Within PET-MAD-S 1.6 (machine-learned potential), the (100) surface of InGa2As2Sb [Imm2] (8.4 Å film) is found to have a surface formation energy of 0.52 J m⁻².